Computed values

Formula, Symmetry, System, experiment, Method, Remark, Formation energy [eV per atom]
NaSrP, P-62m, -, -, PBE+D3, -, -0.88
As2S3, P-1, -, As2S3 (phase not stated): formation enthalpy = -20 kcal/mol (298 K), PET-OMAD-S+D3(BJ) (machine-learned potential), -, -0.20
beta-Ga2O3, C2/m, -, "formation enthalpy = -260.3 kcal/mol (β, 298 K)", DFT-LDA, doubtful: it includes the strain energy of another functional's geometry, -2.14
Sn2PbGeSi4O16, Cm, -, -, MACE-MPA-0 (machine-learned potential), -, -2.04
MgZnO2, Pmc2_1, -, -, GGA-PBE, -, -2.06
rock-salt LuSe, Fm-3m, -, -, GGA-PBE, doubtful: it includes the strain energy of another functional's geometry, -1.53
As4P3I3, Cm, "two-dimensional crystal, 1L", -, DFT-LDA, doubtful: it includes the strain energy of another functional's geometry, 0.17
SnPt4Se10, C2/m, "two-dimensional crystal, 1L", -, PET-MAD-S 1.6 (machine-learned potential), doubtful: it includes the strain energy of another functional's geometry, -0.43
BaMg4Y, P-6m2, -, -, r²SCAN, doubtful: it includes the strain energy of another functional's geometry, -0.03
Nb2AsP, Imm2, -, -, r2SCAN+D3(BJ)-ATM, -, -0.98
Co4Pd, Immm, -, -, GGA-PBE, -, 0.05
NaLi2N3C3O3, Cm, -, -, GGA-PBEsol, doubtful: it includes the strain energy of another functional's geometry, -0.98
Ba8Bi2AsP, Amm2, -, -, MACE-MPA-0 (machine-learned potential), -, -0.75
TaWMo2, P2/m, -, -, r²SCAN, -, -0.09
Ti4N4Cl3Br, Fmm2, "sheet, 1 layer", -, r2SCAN+D3(BJ), -, -1.78
Mn4CoNiCu2Sb4, I-42m, -, -, MACE-MPA-0 (machine-learned potential), -, -0.09
HfTi3N4, Cmmm, -, -, GGA-PBEsol, doubtful: it includes the strain energy of another functional's geometry, -1.93
GeBiSbTe4, R3m, "two-dimensional crystal, 1L", -, SCAN, doubtful: it includes the strain energy of another functional's geometry, -0.05
AgCoAl, I4mm, -, -, GGA-PBE, doubtful: it includes the strain energy of another functional's geometry, -0.03
Ta2SSe3, Pm, "two-dimensional crystal, 1L", -, PET-MAD-S 1.6 (machine-learned potential), doubtful: it includes the strain energy of another functional's geometry, -0.98
MoSTe, R3m, -, -, DFT-LDA, -, -0.66
TaSiC2, P6_3mc, -, -, GGA-PBEsol, doubtful: it includes the strain energy of another functional's geometry, 0.03
α-GeSe, Pnma, -, "formation enthalpy = -50.3 kJ/mol (298.15 K, fluorine combustion calorimetry)", DFT-LDA, doubtful: it includes the strain energy of another functional's geometry, -0.20
GeTiO3, -, two-dimensional crystal, -, GGA-PBE, doubtful: it includes the strain energy of another functional's geometry, -2.26